Calculated properties

Calculations on an m-Hf0.5Zr0.5O2 (001) slab in vacuum (P21/c, 6 cation layers) (alternating Hf and Zr planes, 4 H2O adsorbed per 27 Å² cell on each surface) with r2SCAN+rVV10 (remark: not checked against measurements; some molecules are loosely bound and turn easily; sensitive to the arrangement of H) yield a mean Bader charge of H2O bound to no cations (at the face with the lower vacuum level) of -0.01 e, a mean bond length of H2O bound to 1 cation (at the face with the lower vacuum level) of 2.49 Å and a mean Bader charge of H2O bound to 1 cation (at the face with the lower vacuum level) of -0.02 e.
With r2SCAN+rVV10, we obtain for a free-standing β-Ga2O3 (010) slab (C2/m phase) with 10 cation layers (H2O adsorbed on both surfaces at 7 per 69 Å² each, indexed to lattice parameters 12.2, 3.0 and 5.8 Å) (remark: not checked against measurements) a mean Bader charge of H2O bound to no cations (at the surface) of 0.00 e, a mean bond length of H2O bound to 1 cation (at the surface) of 2.08 Å and a mean Bader charge of H2O bound to 1 cation (at the surface) of 0.03 e.